glassy InGaZnO4, O atom (bonded to 1 Ga and 3 Zn; to 1 Ga and 2 Zn without the defect; 2.50 Å from the defect) at interstitial H (charge -1; as H on metal; nearest metals In at 1.9 Å, Zn at 2.1 Å, Ga at 2.1 Å, Zn at 2.3 Å and In at 3.1 Å)
functional: r2SCAN meta-GGA
remark: such values missed their lab check; a learned potential made the glass; usually not the lowest form at this charge
¹⁷O QCC (C_Q): 3.84 MHz
EFG tensor asymmetry: 0.56